Relaxed structures from a DFT study of Mn substituting for Mo at the (114)[1-10] symmetric tilt grain boundary in C11b MoSi2

They can include metastable forms and reference structures, such as a clean host or a free molecule. Learned potentials proposed many of the starting structures, and made any amorphous part.

A periodic cell (MnMo47Si96, net moment 1.8 μB), relaxed in r2SCAN with the first 24 atoms held:
144
Lattice="6.792 -5.9819 0 6.792 5.9819 0 0 0 24.0344" pbc="T T T"
Si 7.597 -3.349 0.242
Si 5.333 2.633 0.242
Si 9.861 2.633 0.242
Mo 2.32 -0.952 0.492
Mo 6.848 -0.952 0.492
Mo 11.376 -0.952 0.492
Si 2.655 1.518 0.981
Si 7.183 1.518 0.981
Si 11.711 1.518 0.981
Si 4.716 -1.73 1.651
Si 9.244 -1.73 1.651
Si 6.98 4.252 1.651
Si 2.054 0.121 22.04
Si 6.582 0.121 22.04
Si 11.11 0.121 22.04
Si 6.552 -2.538 22.349
Si 4.288 3.444 22.349
Si 8.816 3.444 22.349
Mo 6.556 -5.119 22.925
Mo 4.292 0.863 22.925
Mo 8.82 0.863 22.925
Si 4.53 -1.563 23.307
Si 9.058 -1.563 23.307
Si 6.794 4.419 23.307
Mo 7.048 -5.205 2.063
Mo 4.784 0.777 2.064
Mo 9.312 0.777 2.063
Si 6.973 -2.639 2.559
Si 4.71 3.342 2.558
Si 9.237 3.343 2.561
Si 2.492 -0.056 3.009
Si 7.02 -0.054 3.01
Si 11.549 -0.055 3.008
Mo 4.745 -3.482 3.513
Mo 9.273 -3.483 3.512
Mo 7.009 2.5 3.514
Si 4.752 -0.91 4.054
Si 9.28 -0.91 4.05
Si 7.017 5.071 4.053
Si 7.011 -4.341 4.491
Si 4.747 1.64 4.492
Si 9.275 1.643 4.492
Mo 2.494 -1.782 4.999
Mo 7.022 -1.78 4.994
Mo 11.55 -1.782 4.99
Si 2.491 0.772 5.507
Si 7.019 0.776 5.513
Si 11.55 0.775 5.503
Si 4.757 -2.635 5.977
Si 9.286 -2.637 5.971
Si 7.021 3.346 5.981
Mo 0.235 -0.07 6.473
Mo 4.757 -0.07 6.476
Mo 9.291 -0.07 6.47
Si 7.027 -3.48 7
Si 4.763 2.495 7
Si 9.289 2.5 7.013
Si 2.494 -0.918 7.485
Si 7.024 -0.909 7.48
Si 11.559 -0.914 7.467
Mo 2.492 1.625 7.963
Mo 7.03 1.629 7.977
Mo 11.552 1.627 7.962
Si 9.292 -1.766 8.448
Si 4.758 -1.763 8.481
Si 7.024 4.218 8.484
Si 7.024 -5.208 8.915
Si 4.778 0.764 8.919
Si 9.31 0.75 8.9
Mo 7.015 -2.638 9.409
Mo 4.754 3.334 9.394
Mo 9.277 3.314 9.443
Si 2.497 -0.138 10.03
Si 11.545 -0.143 10.024
Si 7.061 -0.141 10.092
Si 4.809 -3.484 10.327
Si 9.324 -3.438 10.315
Si 7.058 2.526 10.365
Mn 9.383 -0.937 10.727
Mo 4.802 -0.89 10.917
Mo 7.045 5.116 10.915
Si 6.822 -4.399 11.301
Si 9.011 1.342 11.281
Si 4.515 1.551 11.273
Si 3.614 -2.681 12.158
Si 8.322 -2.522 12.19
Si 5.956 3.384 12.244
Mo 11.286 0.93 12.479
Mo 2.205 0.984 12.505
Mo 6.621 1.004 12.572
Si 1.862 -1.501 13.024
Si 6.407 -1.504 13.002
Si 10.938 -1.521 13.083
Si 6.597 -4.24 13.662
Si 8.816 1.738 13.656
Si 4.324 1.754 13.667
Mo 4.252 -0.778 14.061
Mo 8.794 -0.781 14.067
Mo 6.529 5.221 14.088
Si 4.325 -3.334 14.542
Si 8.86 -3.33 14.555
Si 6.588 2.654 14.581
Si 2.038 0.065 15.03
Si 6.547 0.065 15.023
Si 11.082 0.076 15.024
Mo 6.568 -2.492 15.507
Mo 4.303 3.49 15.548
Mo 8.832 3.491 15.529
Si 6.567 -5.065 16.064
Si 4.302 0.916 16.064
Si 8.828 0.916 16.059
Si 4.308 -1.641 16.495
Si 8.831 -1.634 16.497
Si 6.572 4.345 16.513
Mo 2.036 1.785 17.007
Mo 6.564 1.78 17.017
Mo 11.093 1.785 17.004
Si 2.043 -0.776 17.521
Si 6.568 -0.777 17.519
Si 11.096 -0.774 17.525
Si 6.569 -3.351 17.988
Si 4.306 2.631 17.998
Si 8.834 2.631 17.991
Mo 4.305 0.063 18.485
Mo 8.831 0.065 18.484
Mo 13.362 0.067 18.489
Si 4.307 -2.507 19.017
Si 8.836 -2.506 19.018
Si 6.572 3.475 19.022
Si 2.046 0.906 19.486
Si 6.572 0.905 19.488
Si 11.1 0.908 19.484
Mo 2.05 -1.637 19.981
Mo 6.577 -1.637 19.979
Mo 11.105 -1.636 19.983
Si 6.578 -4.23 20.488
Si 4.314 1.75 20.489
Si 8.842 1.751 20.488
Si 4.31 -0.78 20.927
Si 8.837 -0.78 20.926
Si 6.574 5.203 20.928
Mo 4.325 -3.346 21.428
Mo 8.853 -3.347 21.428
Mo 6.589 2.634 21.429

A periodic cell (MnMo47Si96, net moment 1.7 μB), relaxed in r2SCAN with the first 24 atoms held:
144
Lattice="6.792 -5.9819 0 6.792 5.9819 0 0 0 24.0344" pbc="T T T"
Si 7.597 -3.349 0.242
Si 5.333 2.633 0.242
Si 9.861 2.633 0.242
Mo 2.32 -0.952 0.492
Mo 6.848 -0.952 0.492
Mo 11.376 -0.952 0.492
Si 2.655 1.518 0.981
Si 7.183 1.518 0.981
Si 11.711 1.518 0.981
Si 4.716 -1.73 1.651
Si 9.244 -1.73 1.651
Si 6.98 4.252 1.651
Si 2.054 0.121 22.04
Si 6.582 0.121 22.04
Si 11.11 0.121 22.04
Si 6.552 -2.538 22.349
Si 4.288 3.444 22.349
Si 8.816 3.444 22.349
Mo 6.556 -5.119 22.925
Mo 4.292 0.863 22.925
Mo 8.82 0.863 22.925
Si 4.53 -1.563 23.307
Si 9.058 -1.563 23.307
Si 6.794 4.419 23.307
Mo 7.044 -5.2 2.062
Mo 4.78 0.782 2.062
Mo 9.308 0.782 2.062
Si 6.97 -2.633 2.56
Si 4.706 3.349 2.561
Si 9.234 3.349 2.561
Si 2.487 -0.046 3.012
Si 7.016 -0.046 3.011
Si 11.543 -0.047 3.011
Mo 4.739 -3.473 3.513
Mo 9.267 -3.472 3.514
Mo 7.003 2.51 3.514
Si 4.745 -0.898 4.054
Si 9.273 -0.898 4.054
Si 7.009 5.083 4.055
Si 7.004 -4.329 4.492
Si 4.739 1.654 4.494
Si 9.267 1.654 4.493
Mo 2.485 -1.766 4.994
Mo 7.014 -1.766 4.991
Mo 11.542 -1.766 4.996
Si 2.481 0.793 5.513
Si 7.011 0.793 5.512
Si 11.538 0.791 5.508
Si 4.747 -2.618 5.976
Si 9.275 -2.617 5.98
Si 7.011 3.364 5.982
Mo 0.22 -0.051 6.476
Mo 4.748 -0.048 6.471
Mo 9.279 -0.05 6.473
Si 7.013 -3.46 7.002
Si 4.749 2.521 7.012
Si 9.278 2.523 7.01
Si 2.484 -0.89 7.48
Si 7.015 -0.887 7.474
Si 11.54 -0.893 7.48
Mo 11.538 1.648 7.961
Mo 2.485 1.652 7.97
Mo 7.011 1.655 7.97
Si 4.747 -1.738 8.47
Si 9.276 -1.736 8.478
Si 7.01 4.242 8.487
Si 7.017 -5.186 8.917
Si 4.757 0.794 8.918
Si 9.283 0.795 8.92
Mo 7.003 -2.621 9.387
Mo 4.735 3.36 9.435
Mo 9.268 3.362 9.417
Si 2.486 -0.109 10.028
Si 7.024 -0.11 10.043
Si 11.549 -0.102 10.028
Si 4.799 -3.442 10.329
Si 9.269 -3.418 10.362
Si 7.051 2.547 10.351
Mo 4.784 -0.862 10.899
Mo 9.31 -0.863 10.908
Mo 7.046 5.135 10.926
Si 6.835 -4.369 11.294
Si 4.509 1.558 11.288
Si 9.065 1.568 11.315
Si 3.732 -2.637 12.243
Si 5.886 3.382 12.22
Si 8.349 -2.557 12.378
Mo 2.197 0.979 12.53
Mo 6.718 0.96 12.522
Mo 11.348 0.969 12.471
Si 1.873 -1.521 12.995
Si 6.399 -1.521 12.957
Si 10.815 -1.47 13.04
Si 6.627 -4.246 13.675
Si 8.878 1.583 13.704
Si 4.341 1.731 13.677
Mo 4.283 -0.787 14.067
Mo 6.534 5.198 14.066
Mn 8.775 -0.828 14.21
Si 4.355 -3.362 14.549
Si 6.619 2.628 14.546
Si 8.879 -3.336 14.613
Si 2.042 0.034 15.025
Si 6.605 0.023 15.005
Si 11.07 0.042 15.003
Mo 6.575 -2.521 15.547
Mo 4.324 3.473 15.538
Mo 8.851 3.452 15.516
Si 6.572 -5.092 16.063
Si 4.326 0.891 16.064
Si 8.839 0.876 16.076
Si 4.32 -1.659 16.495
Si 8.842 -1.656 16.513
Si 6.589 4.322 16.497
Mo 2.051 1.761 17.012
Mo 6.579 1.76 17.002
Mo 11.098 1.759 17.001
Si 2.053 -0.798 17.514
Si 6.574 -0.795 17.52
Si 11.112 -0.796 17.519
Si 6.577 -3.366 17.991
Si 4.318 2.616 17.992
Si 8.843 2.617 17.983
Mo 4.312 0.049 18.487
Mo 8.841 0.049 18.487
Mo 13.373 0.05 18.486
Si 4.315 -2.52 19.016
Si 8.843 -2.52 19.02
Si 6.58 3.462 19.016
Si 2.052 0.892 19.489
Si 6.578 0.895 19.485
Si 11.108 0.894 19.484
Mo 2.055 -1.649 19.978
Mo 6.582 -1.647 19.983
Mo 11.112 -1.647 19.982
Si 6.582 -4.238 20.488
Si 4.319 1.744 20.488
Si 8.847 1.744 20.488
Si 4.313 -0.787 20.926
Si 8.841 -0.787 20.928
Si 6.577 5.195 20.926
Mo 4.328 -3.352 21.427
Mo 8.857 -3.352 21.428
Mo 6.593 2.63 21.427

A periodic cell (MnMo47Si96), relaxed in r2SCAN with the first 24 atoms held:
144
Lattice="6.792 -5.9819 0 6.792 5.9819 0 0 0 24.0344" pbc="T T T"
Si 7.597 -3.349 0.242
Si 5.333 2.633 0.242
Si 9.861 2.633 0.242
Mo 2.32 -0.952 0.492
Mo 6.848 -0.952 0.492
Mo 11.376 -0.952 0.492
Si 2.655 1.518 0.981
Si 7.183 1.518 0.981
Si 11.711 1.518 0.981
Si 4.716 -1.73 1.651
Si 9.244 -1.73 1.651
Si 6.98 4.252 1.651
Si 2.054 0.121 22.04
Si 6.582 0.121 22.04
Si 11.11 0.121 22.04
Si 6.552 -2.538 22.349
Si 4.288 3.444 22.349
Si 8.816 3.444 22.349
Mo 6.556 -5.119 22.925
Mo 4.292 0.863 22.925
Mo 8.82 0.863 22.925
Si 4.53 -1.563 23.307
Si 9.058 -1.563 23.307
Si 6.794 4.419 23.307
Mo 7.041 -5.203 2.067
Mo 4.777 0.779 2.066
Mo 9.305 0.778 2.066
Si 6.967 -2.637 2.559
Si 4.703 3.345 2.559
Si 9.231 3.346 2.559
Si 2.483 -0.051 3.009
Si 7.012 -0.051 3.009
Si 11.54 -0.052 3.009
Mo 4.735 -3.478 3.514
Mo 9.263 -3.477 3.515
Mo 6.999 2.504 3.516
Si 4.739 -0.904 4.052
Si 9.268 -0.905 4.052
Si 7.003 5.078 4.055
Si 6.998 -4.332 4.495
Si 4.734 1.648 4.492
Si 9.261 1.648 4.492
Mo 2.481 -1.774 4.996
Mo 7.006 -1.773 5.003
Mo 11.534 -1.774 4.996
Si 2.473 0.782 5.51
Si 7.004 0.784 5.508
Si 11.532 0.78 5.505
Si 4.737 -2.628 5.971
Si 9.269 -2.628 5.973
Si 7.004 3.358 5.979
Mo 0.214 -0.057 6.478
Mo 4.745 -0.061 6.478
Mo 9.264 -0.064 6.477
Si 7.002 -3.46 7.019
Si 4.741 2.513 7.008
Si 9.268 2.514 7.007
Si 2.48 -0.901 7.477
Si 7.004 -0.919 7.478
Si 11.527 -0.902 7.475
Mo 7.003 1.628 7.967
Mo 11.542 1.648 7.961
Mo 2.456 1.652 7.971
Si 4.773 -1.758 8.467
Si 9.234 -1.766 8.468
Si 7.002 4.24 8.484
Si 7.004 -5.169 8.909
Si 4.747 0.786 8.912
Si 9.274 0.784 8.909
Mn 6.983 -2.648 9.322
Mo 4.717 3.349 9.411
Mo 9.268 3.353 9.413
Si 7.018 -0.169 9.995
Si 2.486 -0.12 10.021
Si 11.53 -0.112 10.017
Si 4.849 -3.423 10.302
Si 9.23 -3.415 10.336
Si 7.041 2.537 10.328
Mo 4.799 -0.881 10.876
Mo 9.275 -0.878 10.872
Mo 7.032 5.147 10.906
Si 6.848 -4.348 11.262
Si 4.507 1.562 11.277
Si 9.06 1.552 11.288
Si 3.718 -2.642 12.208
Si 5.972 3.356 12.234
Si 8.355 -2.601 12.364
Mo 2.207 0.968 12.504
Mo 6.728 0.959 12.504
Mo 11.311 0.957 12.473
Si 1.885 -1.515 13.002
Si 6.42 -1.522 12.97
Si 10.942 -1.501 13.017
Si 6.617 -4.251 13.658
Si 4.348 1.724 13.664
Si 8.864 1.722 13.67
Mo 4.29 -0.784 14.062
Mo 8.819 -0.774 14.097
Mo 6.552 5.206 14.071
Si 4.361 -3.341 14.55
Si 8.896 -3.358 14.601
Si 6.62 2.64 14.564
Si 2.056 0.047 15.024
Si 6.576 0.052 15.018
Si 11.113 0.059 15.022
Mo 6.593 -2.504 15.521
Mo 4.329 3.479 15.53
Mo 8.857 3.481 15.519
Si 6.587 -5.077 16.064
Si 4.327 0.903 16.064
Si 8.851 0.907 16.068
Si 4.331 -1.648 16.495
Si 8.855 -1.645 16.514
Si 6.595 4.333 16.505
Mo 2.057 1.772 17.011
Mo 6.582 1.774 17.006
Mo 11.112 1.775 17.001
Si 2.06 -0.785 17.52
Si 6.585 -0.784 17.52
Si 11.116 -0.783 17.522
Si 6.585 -3.356 17.988
Si 4.323 2.625 17.992
Si 8.85 2.625 17.988
Mo 4.319 0.058 18.484
Mo 8.847 0.059 18.487
Mo 13.376 0.06 18.485
Si 4.32 -2.512 19.017
Si 8.848 -2.513 19.021
Si 6.584 3.47 19.018
Si 2.057 0.899 19.489
Si 6.584 0.901 19.487
Si 11.112 0.902 19.485
Mo 2.059 -1.641 19.979
Mo 6.587 -1.641 19.979
Mo 11.115 -1.64 19.98
Si 6.585 -4.234 20.488
Si 4.322 1.748 20.489
Si 8.85 1.748 20.489
Si 4.316 -0.783 20.927
Si 8.844 -0.783 20.928
Si 6.58 5.199 20.927
Mo 4.331 -3.349 21.426
Mo 8.858 -3.35 21.428
Mo 6.594 2.633 21.426

A periodic cell (MnMo47Si96, net moment 1.8 μB), relaxed in r2SCAN with the first 24 atoms held:
144
Lattice="6.792 -5.9819 0 6.792 5.9819 0 0 0 24.0344" pbc="T T T"
Si 7.597 -3.349 0.242
Si 5.333 2.633 0.242
Si 9.861 2.633 0.242
Mo 2.32 -0.952 0.492
Mo 6.848 -0.952 0.492
Mo 11.376 -0.952 0.492
Si 2.655 1.518 0.981
Si 7.183 1.518 0.981
Si 11.711 1.518 0.981
Si 4.716 -1.73 1.651
Si 9.244 -1.73 1.651
Si 6.98 4.252 1.651
Si 2.054 0.121 22.04
Si 6.582 0.121 22.04
Si 11.11 0.121 22.04
Si 6.552 -2.538 22.349
Si 4.288 3.444 22.349
Si 8.816 3.444 22.349
Mo 6.556 -5.119 22.925
Mo 4.292 0.863 22.925
Mo 8.82 0.863 22.925
Si 4.53 -1.563 23.307
Si 9.058 -1.563 23.307
Si 6.794 4.419 23.307
Mo 7.057 -5.202 2.066
Mo 4.793 0.78 2.065
Mo 9.321 0.78 2.066
Si 6.981 -2.637 2.561
Si 4.717 3.345 2.562
Si 9.245 3.346 2.562
Si 2.503 -0.052 3.012
Si 7.031 -0.052 3.01
Si 11.559 -0.052 3.011
Mo 4.757 -3.479 3.515
Mo 9.285 -3.479 3.515
Mo 7.021 2.503 3.515
Si 4.767 -0.906 4.054
Si 9.295 -0.906 4.055
Si 7.031 5.076 4.057
Si 7.026 -4.337 4.496
Si 4.761 1.646 4.494
Si 9.29 1.646 4.495
Mo 2.511 -1.775 5.001
Mo 7.039 -1.777 4.997
Mo 4.775 4.206 4.999
Si 2.511 0.78 5.515
Si 7.039 0.78 5.51
Si 11.566 0.78 5.513
Si 4.777 -2.631 5.98
Si 9.305 -2.632 5.982
Si 7.042 3.354 5.983
Mo 0.255 -0.062 6.481
Mo 4.783 -0.064 6.472
Mo 9.31 -0.065 6.477
Si 7.051 -3.478 7.012
Si 4.786 2.505 7.011
Si 9.313 2.509 7.013
Si 2.523 -0.902 7.493
Si 7.049 -0.909 7.474
Si 11.579 -0.908 7.481
Mo 2.528 1.632 7.981
Mo 7.053 1.636 7.967
Mo 11.576 1.633 7.971
Si 4.79 -1.764 8.47
Si 9.316 -1.757 8.478
Si 7.054 4.231 8.488
Si 7.065 -5.203 8.928
Si 4.808 0.762 8.912
Si 9.324 0.778 8.918
Mo 7.052 -2.648 9.423
Mo 4.78 3.341 9.425
Mo 9.306 3.346 9.433
Si 7.081 -0.119 10.019
Si 11.578 -0.123 10.033
Si 2.553 -0.118 10.103
Si 9.354 -3.453 10.344
Si 7.076 2.528 10.345
Si 4.823 -3.467 10.352
Mo 4.893 -0.917 10.887
Mo 9.353 -0.886 10.909
Mo 7.091 5.127 10.928
Si 6.844 -4.424 11.324
Si 4.527 1.494 11.29
Si 9.084 1.547 11.301
Si 3.716 -2.604 12.238
Si 5.979 3.355 12.231
Si 8.268 -2.657 12.25
Mo 11.28 0.949 12.509
Mn 2.191 1.04 12.547
Mo 6.728 0.952 12.509
Si 6.38 -1.512 12.999
Si 10.909 -1.529 13.014
Si 1.866 -1.405 12.974
Si 4.271 1.748 13.646
Si 6.584 -4.27 13.686
Si 8.842 1.741 13.663
Mo 4.234 -0.753 14.057
Mo 8.764 -0.783 14.068
Mo 6.463 5.179 14.094
Si 4.324 -3.336 14.554
Si 8.837 -3.342 14.572
Si 6.579 2.636 14.556
Si 1.99 0.073 14.992
Si 6.54 0.063 15.015
Si 11.056 0.063 15.028
Mo 6.552 -2.496 15.514
Mo 4.28 3.478 15.521
Mo 8.817 3.488 15.515
Si 6.54 -5.088 16.071
Si 4.284 0.912 16.055
Si 8.812 0.911 16.06
Si 4.284 -1.639 16.489
Si 8.818 -1.643 16.5
Si 6.554 4.333 16.506
Mo 2.017 1.775 17.002
Mo 6.549 1.776 17.004
Mo 11.076 1.779 17.004
Si 2.027 -0.778 17.511
Si 6.553 -0.78 17.517
Si 11.083 -0.782 17.522
Si 6.554 -3.355 17.988
Si 4.292 2.626 17.989
Si 8.821 2.632 17.981
Mo 4.292 0.062 18.481
Mo 8.821 0.06 18.482
Mo 13.348 0.061 18.488
Si 4.297 -2.509 19.015
Si 8.825 -2.511 19.017
Si 6.562 3.47 19.017
Si 2.034 0.902 19.485
Si 6.563 0.903 19.484
Si 11.091 0.903 19.485
Mo 2.042 -1.639 19.976
Mo 6.569 -1.639 19.977
Mo 11.097 -1.64 19.979
Si 6.572 -4.233 20.488
Si 4.308 1.749 20.487
Si 8.836 1.749 20.486
Si 4.304 -0.782 20.925
Si 8.832 -0.782 20.926
Si 6.569 5.2 20.928
Mo 4.321 -3.348 21.426
Mo 8.849 -3.348 21.428
Mo 6.585 2.634 21.427

A periodic cell (MnMo47Si96), relaxed in r2SCAN with the first 24 atoms held:
144
Lattice="6.792 -5.9819 0 6.792 5.9819 0 0 0 24.0344" pbc="T T T"
Si 7.597 -3.349 0.242
Si 5.333 2.633 0.242
Si 9.861 2.633 0.242
Mo 2.32 -0.952 0.492
Mo 6.848 -0.952 0.492
Mo 11.376 -0.952 0.492
Si 2.655 1.518 0.981
Si 7.183 1.518 0.981
Si 11.711 1.518 0.981
Si 4.716 -1.73 1.651
Si 9.244 -1.73 1.651
Si 6.98 4.252 1.651
Si 2.054 0.121 22.04
Si 6.582 0.121 22.04
Si 11.11 0.121 22.04
Si 6.552 -2.538 22.349
Si 4.288 3.444 22.349
Si 8.816 3.444 22.349
Mo 6.556 -5.119 22.925
Mo 4.292 0.863 22.925
Mo 8.82 0.863 22.925
Si 4.53 -1.563 23.307
Si 9.058 -1.563 23.307
Si 6.794 4.419 23.307
Mo 7.043 -5.202 2.065
Mo 4.779 0.78 2.065
Mo 9.308 0.78 2.065
Si 6.969 -2.636 2.56
Si 4.705 3.346 2.561
Si 9.233 3.346 2.56
Si 7.015 -0.05 3.011
Si 11.542 -0.05 3.011
Si 2.486 -0.05 3.011
Mo 4.738 -3.477 3.515
Mo 9.266 -3.476 3.515
Mo 7.002 2.505 3.515
Si 4.743 -0.903 4.054
Si 9.271 -0.903 4.055
Si 7.007 5.079 4.055
Si 7.002 -4.333 4.494
Si 4.738 1.649 4.494
Si 9.266 1.649 4.494
Mo 2.483 -1.772 4.997
Mo 7.011 -1.772 4.998
Mo 11.539 -1.772 4.998
Si 2.48 0.785 5.512
Si 7.008 0.785 5.511
Si 11.536 0.785 5.513
Si 4.745 -2.625 5.98
Si 9.272 -2.625 5.98
Si 7.009 3.358 5.98
Mo 0.219 -0.057 6.477
Mo 4.747 -0.058 6.475
Mo 9.275 -0.058 6.477
Si 7.01 -3.47 7.011
Si 4.746 2.513 7.011
Si 9.274 2.513 7.01
Si 2.482 -0.9 7.478
Si 7.01 -0.9 7.477
Si 11.537 -0.9 7.48
Mo 2.479 1.642 7.973
Mo 7.007 1.642 7.972
Mo 11.535 1.641 7.974
Si 4.743 -1.749 8.476
Si 9.27 -1.748 8.481
Si 7.007 4.233 8.478
Si 7.014 -5.199 8.919
Si 4.749 0.783 8.917
Si 9.277 0.783 8.918
Mo 6.998 -2.632 9.421
Mo 4.733 3.35 9.421
Mo 9.262 3.349 9.417
Si 2.483 -0.12 10.035
Si 7.012 -0.119 10.03
Si 11.538 -0.119 10.037
Si 4.776 -3.442 10.348
Si 9.298 -3.44 10.349
Si 7.041 2.537 10.344
Mo 4.778 -0.865 10.905
Mo 9.297 -0.87 10.918
Mo 7.041 5.115 10.915
Si 6.797 -4.425 11.297
Si 4.528 1.558 11.297
Si 9.067 1.562 11.297
Si 3.732 -2.622 12.272
Si 8.269 -2.624 12.292
Si 5.987 3.353 12.266
Mo 2.19 0.964 12.54
Mo 6.738 0.954 12.525
Mo 11.274 0.969 12.531
Si 1.865 -1.52 13.001
Si 6.394 -1.52 12.992
Si 10.921 -1.512 13.001
Si 6.602 -4.196 13.695
Si 4.332 1.733 13.677
Si 8.878 1.73 13.676
Mo 4.308 -0.787 14.097
Mo 8.789 -0.791 14.107
Mo 6.547 5.227 14.089
Si 4.393 -3.325 14.591
Si 8.856 -3.335 14.601
Si 6.618 2.637 14.581
Si 6.57 0.01 15.043
Si 2.046 0.051 15.034
Si 11.099 0.053 15.031
Mo 4.314 3.482 15.534
Mo 8.858 3.482 15.533
Mn 6.578 -2.512 15.566
Si 6.584 -5.051 16.065
Si 4.319 0.908 16.069
Si 8.847 0.906 16.068
Si 4.359 -1.659 16.503
Si 8.813 -1.658 16.504
Si 6.589 4.34 16.502
Mo 2.039 1.782 17.008
Mo 6.578 1.76 17.008
Mo 11.121 1.784 17.002
Si 2.06 -0.786 17.521
Si 6.58 -0.797 17.513
Si 11.106 -0.785 17.521
Si 6.582 -3.344 17.964
Si 4.32 2.627 17.991
Si 8.845 2.627 17.989
Mo 4.32 0.055 18.478
Mo 8.839 0.055 18.479
Mo 13.371 0.062 18.482
Si 4.315 -2.515 19.021
Si 8.847 -2.515 19.021
Si 6.581 3.471 19.018
Si 2.051 0.898 19.49
Si 6.581 0.901 19.487
Si 11.112 0.898 19.488
Mo 2.058 -1.642 19.978
Mo 6.584 -1.641 19.968
Mo 11.111 -1.642 19.978
Si 6.584 -4.231 20.484
Si 4.321 1.747 20.49
Si 8.848 1.747 20.489
Si 4.314 -0.784 20.928
Si 8.842 -0.783 20.928
Si 6.579 5.2 20.926
Mo 4.33 -3.349 21.424
Mo 8.857 -3.35 21.425
Mo 6.593 2.631 21.424

A slab (MnMo47Si96, net moment 3.9 μB), relaxed in r2SCAN with the first 24 atoms held:
144
Lattice="6.792 -5.9819 0 6.792 5.9819 0 0 0 35.92" pbc="T T F"
Si 2.052 0.13 16.226
Si 6.58 0.13 16.226
Si 11.108 0.13 16.226
Si 6.548 -2.53 16.537
Si 4.284 3.452 16.537
Si 8.812 3.452 16.537
Mo 6.553 -5.111 17.121
Mo 4.289 0.871 17.121
Mo 8.817 0.871 17.121
Si 4.532 -1.551 17.494
Si 9.06 -1.551 17.494
Si 6.796 4.431 17.494
Si 7.612 -3.339 18.455
Si 5.348 2.643 18.455
Si 9.876 2.643 18.455
Mo 2.321 -0.945 18.718
Mo 6.849 -0.945 18.718
Mo 11.377 -0.945 18.718
Si 2.659 1.523 19.21
Si 7.187 1.523 19.21
Si 11.715 1.523 19.21
Si 4.719 -1.729 19.872
Si 9.247 -1.729 19.872
Si 6.983 4.253 19.872
Si 8.661 -2.793 6.503
Si 3.943 -2.68 6.502
Si 6.345 3.303 6.493
Mo 6.589 0.925 6.886
Mo 11.089 0.932 6.877
Mn 2.045 0.928 7.047
Si 11.035 -1.582 7.238
Si 1.994 -1.496 7.243
Si 6.56 -1.599 7.273
Si 6.552 -4.226 7.628
Si 4.313 1.743 7.637
Si 8.829 1.727 7.678
Mo 4.323 -0.801 8.26
Mo 8.832 -0.821 8.288
Mo 6.567 5.179 8.252
Si 4.345 -3.386 8.793
Si 8.843 -3.357 8.836
Si 6.599 2.593 8.794
Si 6.577 0.053 9.24
Si 11.099 0.056 9.228
Si 2.054 0.048 9.258
Mo 6.572 -2.504 9.725
Mo 4.316 3.477 9.709
Mo 8.843 3.483 9.704
Si 6.58 -5.052 10.199
Si 4.313 0.93 10.204
Si 8.846 0.926 10.208
Si 4.314 -1.638 10.684
Si 8.844 -1.637 10.698
Si 6.58 4.344 10.678
Mo 2.05 1.771 11.228
Mo 6.581 1.774 11.224
Mo 11.104 1.774 11.223
Si 2.051 -0.788 11.709
Si 6.577 -0.786 11.709
Si 11.111 -0.785 11.704
Si 6.575 -3.362 12.185
Si 4.319 2.622 12.18
Si 8.844 2.623 12.178
Mo 4.314 0.063 12.679
Mo 8.843 0.062 12.679
Mo 13.37 0.062 12.678
Si 4.313 -2.508 13.209
Si 8.842 -2.509 13.213
Si 6.578 3.474 13.208
Si 2.05 0.904 13.682
Si 6.578 0.905 13.679
Si 11.107 0.905 13.678
Mo 2.054 -1.635 14.178
Mo 6.582 -1.635 14.18
Mo 11.109 -1.635 14.177
Si 6.581 -4.228 14.678
Si 4.317 1.755 14.678
Si 8.845 1.756 14.678
Si 4.311 -0.773 15.113
Si 8.839 -0.773 15.114
Si 6.575 5.209 15.112
Mo 4.326 -3.342 15.626
Mo 8.854 -3.342 15.628
Mo 6.59 2.641 15.626
Mo 7.045 -5.198 20.284
Mo 4.782 0.784 20.284
Mo 9.309 0.784 20.284
Si 6.971 -2.632 20.782
Si 4.707 3.349 20.782
Si 9.235 3.35 20.782
Si 2.488 -0.047 21.236
Si 7.016 -0.047 21.236
Si 11.544 -0.047 21.236
Mo 4.738 -3.473 21.734
Mo 9.266 -3.473 21.734
Mo 7.002 2.509 21.734
Si 4.745 -0.902 22.273
Si 9.273 -0.902 22.273
Si 7.009 5.08 22.273
Si 7.003 -4.332 22.713
Si 4.739 1.65 22.712
Si 9.267 1.65 22.712
Mo 2.485 -1.769 23.214
Mo 7.013 -1.769 23.214
Mo 11.541 -1.769 23.214
Si 2.48 0.79 23.738
Si 7.008 0.79 23.738
Si 11.536 0.79 23.738
Si 4.748 -2.625 24.2
Si 9.276 -2.625 24.2
Si 7.011 3.357 24.2
Mo 0.217 -0.057 24.69
Mo 4.745 -0.057 24.69
Mo 9.273 -0.057 24.69
Si 7.013 -3.47 25.229
Si 4.749 2.512 25.229
Si 9.277 2.512 25.229
Si 2.482 -0.901 25.708
Si 7.01 -0.901 25.708
Si 11.538 -0.901 25.708
Mo 2.482 1.649 26.192
Mo 7.01 1.649 26.192
Mo 11.538 1.649 26.192
Si 4.745 -1.772 26.679
Si 9.273 -1.772 26.679
Si 7.009 4.21 26.679
Si 7.031 -5.211 27.121
Si 4.767 0.771 27.121
Si 9.295 0.771 27.121
Mo 7.006 -2.631 27.639
Mo 4.742 3.351 27.639
Mo 9.27 3.351 27.639
Si 2.47 -0.079 28.255
Si 6.998 -0.079 28.255
Si 11.526 -0.079 28.255
Si 4.682 -3.392 28.65
Si 9.21 -3.392 28.651
Si 6.946 2.59 28.65
Mo 4.742 -0.885 29.031
Mo 9.27 -0.885 29.031
Mo 7.006 5.096 29.031
Si 6.708 -4.49 29.423
Si 4.444 1.492 29.423
Si 8.971 1.492 29.422
